compound & space group & case & theory & remark & result \\
\hline
gas-phase dissociation GeCl3(OSiMe3)⁻ → GeCl2(OSiMe3)⁻ + Cl & - & - & ωB97M-V//ωB97X-D3(BJ) & not checked against measurements & 0 K dissociation energy 1.91 eV \\
Rh(111) (clean surface) & - & surface Rh atom (bonded to 9 Rh, and to Cl and Si of the adsorbate; 0.1 Å above the adsorbate-free surface's top heavy atom) beside reacted SiH2Cl2 (split into Cl2Si (on Rh) and 2 × H (on Rh)), coverage 1.01 per nm² & RPBE ΔSCF on r2SCAN+rVV10 geometries & its lab check passed, but had no case like this; other products may be lower & BE(Rh 3d5/2) relative to the Fermi edge with single-line experimental calibration 306.93 eV; ΔE$_{B}$(Rh 3d5/2) relative to the substrate line -0.29 eV \\
thermal ALD of Ru on Ru(0001) from RuOF4, then CO & - & doses: 10 Pa for 2 s then 100 Pa for 10 s, with 5 s purges & a mean-field microkinetic model on r2SCAN+rVV10//rev-vdW-DF2 (worse than guessing on published processes) & this model missed its lab check; no growth of Ru; that may be false, as this functional puts deposition too far uphill; the outcome rests on a by-product's vapour pressure, which is very unsure & net Ru deposition per ALD cycle at 200 °C 0.021 atoms/nm² \\
bare Mo(110) slab & - & reaction InMe3 → InMe2* + Me* (InMe3 = trimethylindium) at a full inhibitor layer of (dimethylamino)trimethylsilane (bound by SiMe3(NMe2) → SiC5H14N* + ½ H2; 2.0 per nm²), less one molecule per cell,, 1.54 nm² cell, gas at 10 Pa & transition-state theory on r2SCAN+rVV10 & not checked against measurements; an upper limit; with estimated vibrations & decadic logarithm of the reaction probability per incident molecule at 250 °C 0.0 \\
trimolybdenum silicide (Mo$_{3}$Si) & Pm-3n & substitutional platinum impurity at the silicon site & PBEsol + defect scattering theory & not checked against measurements & residual resistivity per atomic percent in the dilute limit 17.1 μΩ cm per at.% \\
gaseous Sb(OMe)2⁺ & - & singlet, cation of: dimethoxoantimony & ωB97X-D3(BJ) & - & Hirshfeld charge on Sb 0.99 e; least positive Hirshfeld partial charge on a methoxide ligand 0.00 e; highest net Hirshfeld charge of any OCH3 ligand 0.01 e \\
LaPdIn$_{2}$ & Cmcm & r2SCAN structure, axes a < c < b & DFT (r2SCAN) & - & areal ballistic conductance for transport normal to the (001) plane 0.408 ×10¹⁵ S/m²; areal ballistic conductance for transport normal to the (100) plane 0.401 ×10¹⁵ S/m²; areal ballistic conductance for transport normal to the (010) plane 0.402 ×10¹⁵ S/m²; areal ballistic conductance for transport normal to the (110) plane 0.416 ×10¹⁵ S/m²; areal ballistic conductance for transport normal to the (101) plane 0.415 ×10¹⁵ S/m²; areal ballistic conductance for transport normal to the (011) plane 0.433 ×10¹⁵ S/m² \\
gas-phase DEA reaction TaOBr$_{2}$ + e⁻ → TaOBr⁻ + Br & - & - & ωB97M-V//ωB97X-D3(BJ) & not checked against measurements; includes a large, rough spin-orbit shift & reaction threshold energy from thermochemistry at 0 K 2.57 eV \\